Computed values

Compound & Space group & System & Theory & Remark & Result \\
\hline
Cd1 Ti2 & P63/mmc & - & HSE06 & - & density of states within about 0.2 eV of the Fermi level 0.357 states/eV per atom; spin polarisation near the Fermi level 29.64 %; shear modulus (Hill average) 46.45 GPa; Young's modulus (Hill average) 121.1 GPa; elastic constant C11 173.6 GPa; elastic constant C12 95.31 GPa \\
Al2 As1 Ga4 N5 & Cm & - & PET-OMAD-S (machine-learned potential) & without LO-TO splitting & highest zone-center phonon frequency 729 cm-1 \\
Fe3Co4Sn2 & P-3m1 & - & r²SCAN & doubtful: it includes the strain energy of another functional's geometry & formation energy -0.02 eV/atom \\
Cr1 Nb1 O6 Sr2 & C2/m & ferromagnetic (001) sheets with alternating magnetization & PBEsol & - & net magnetic moment 0.00 μB/atom \\